crystal; space group; theory; calculated direct gap E_g,dir [eV]
Cs3H2F; Cmcm, No. 63; PBEsol+D3; 2.429
C7H5BrO2; P21, No. 4; DFT (LDA); 2.246